Os in P63/mmc by DFT-r2SCAN → electron-phonon coupling parameter λ_ep 0.44, Σλ_ν/λ for the three lowest phonon branches (ν = 1–3) 57 %, superconducting transition temperature 0.70 K, T_c (anisotropic) 0.76 K, Tc (McMillan) 0.77 K, superconducting transition temperature from the Allen–Dynes formula 0.78 K [experiment: electron–phonon coupling constant = 0.39 (by McMillan's formula, from Tc and Debye temperature, mu* = 0.13), superconducting temperature = 0.655 K (hcp)]